DFT-LDA run on Ba2MnO2Cl2 (I4/mmm) (remark: not the ground state; doubtful: it includes the strain energy of another functional's geometry) finished: formation energy = -2.62 eV per atom